Compound, Case, Theory, Remark, Core-level Hf 4f binding-energy shift (relative to the mean line inside the amorphous HfO2) [eV], Initial-state part of the Hf 4f shift (relative to the mean line inside the amorphous HfO2) [eV], Final-state (screening) part of the Hf 4f shift (relative to the mean line inside the amorphous HfO2) [eV]
HfO₂/SiO₂/Si₀.₅Ge₀.₅(001) (channel strained to Si), Hf atom (bonded to 8 O at 2.08 to 2.46 Å; 2.1 Å into the amorphous HfO2 from the SiO2/HfO2 interface nearest the channel's upper face) in a stack, PBEsol ΔSCF on HSE06 geometries, atoms' shifts narrowly missed their lab check; one small model of the interface; the alloy is an ordered stand-in; a final state kept from drawing electrons into an empty level; the frozen core made Hf's shifts 21% too large in test molecules, 0.34, 0.33, 0.01